| crystal | case | theory | remark | log10 of the Eyring rate per bond in s⁻¹ (25 °C, 1 mol/L of etchant) |
|---|---|---|---|---|
| Si–H bond-breaking reaction of the model silicon cluster SiH(SiH3)2-H with HF2⁻ in water | microsolvated with 1 extra H2O, 1 mol·L⁻¹ etchant, associative (via adduct) | PBE0-D3(BJ)/SMD//B3LYP-D4 | this method missed its lab check; rough, as its top isn't a saddle; with so few waters the barrier may be far off | -1.8 |